First-principles data

Calculations on thermal ALD of RuSi on Ru/Si-terminated CsCl-type RuSi(110) from Ru(chd)(CO)3, then SiH3N(CH3)2 (doses: 10 Pa for 2 s then 100 Pa for 10 s, with 5 s purges, chd: 1,3-cyclohexadiene) with a mean-field microkinetic model on RPBE//rev-vdW-DF2 (worse than guessing on published processes) (remark: this model missed its lab check; growth from the precursor alone may be false; the model has no sink for the precursor's carbon, so any that stays limits growth; no growth of RuSi, with solid C favoured; that may be false, as this functional puts deposition too far uphill; not yet steady) yield a net growth per cycle (GPC) of Ru at 200 °C of 0.00 atoms/nm² and a net growth per cycle (GPC) of Si at 200 °C of 0.00 atoms/nm².